First-principles data

According to r2SCAN+rVV10, InAlCl6 (C2) has an average electron effective mass of 0.85 m0.